Simulation summary

H at an interstitial site in amorphous In-Sn-Zn oxide (In:Sn:Zn = 4:1:1 at. ratio), realization no. 5 of the 150-atom cell | r2SCAN + transition-state theory (remark: a learned potential made the glass; the activation energy is too high, to judge by measurements on In-Ga-Zn oxides) | activation energy for defect diffusion (charge +1, 100–400 °C): 1.21 eV | log10 of the diffusion prefactor in cm²/s (charge +1, 100 to 400 °C): -1.4
hydroxylated monoclinic ZrO2(-111), with 4.5 bridging OH per nm², surface O atom (bonded to 2 Zr, and to Zr of the adsorbate; 0.4 Å below the adsorbate-free surface's top heavy atom) beside the adsorbed product of the step (O)2Zr(NEtMe)2* + H2O → (O)2Zr(NEtMe)(OH)* + HNEtMe (earlier: Zr(NEtMe)4 binds at O-H and loses NEtMe as HNEtMe, then the grafted group loses NEtMe as HNEtMe to another O-H), coverage 0.75 per nm² | r2SCAN ΔSCF on r2SCAN+rVV10 geometries (remark: its lab check passed, but had no case like this; the product may have lower forms) | binding energy Eb of the oxygen 1s level with respect to the vacuum level of the surface without adsorbates (calibrated to one measured line): 534.24 eV | O 1s core-level shift with respect to the substrate line: -0.42 eV | initial-state part of BE(O 1s) − BE(substrate O 1s): -0.50 eV | final-state contribution to the O 1s core-level shift relative to the substrate peak: 0.08 eV
α-cristobalite SiO2(101) with 4.9 single silanols per nm², band of the Si-O stretch of OH bonded to Si (mixed with the bend of OH bonded to Si; motion of the slab's own bonds; the lower in wavenumber of 2 such; 2 modes per cell) at the reacting site after the step O-HfBr3* + H2O → O-HfBr2(OH)* + HBr (earlier: HfBr4 binds at O-H and loses Br as HBr), 1.6 nm² cell | PBEsol (remark: such values missed their lab check in r2SCAN+rVV10; the product may have lower forms) | intensity-weighted mean harmonic frequency: 887 cm⁻¹
cubic diamond (carbon), Be_C-S_C pair, charge 0, atom: C with 3 C at 1.51 to 1.52 Å and 1 Be at 1.61 Å, 1.6 Å from the defect | HSE06 ΔSCF on r2SCAN geometries (remark: such values missed their lab check; one k-point can split like atoms by about 0.3 eV) | EB(C 1s) − EB(C 1s, perfect crystal): -2.29 eV